Simulation summary

Compound & Space group & Functional & Result \\
\hline
RbAuTe & P6$_3$/mmc & r2SCAN+rVV10 & Bader volume averaged over Rb sites 27.7 Å³; Bader volume averaged over Au sites 32.1 Å³; Bader volume averaged over Te sites 38.6 Å³ \\
SrEu$_2$SbI$_3$ & P4/mmm & r2SCAN+rVV10 & Bader volume averaged over Sr sites 20.4 Å³; Bader volume averaged over Eu sites 22.8 Å³; Bader volume averaged over Sb sites 54.6 Å³; Bader volume averaged over I sites 52.5 Å³ \\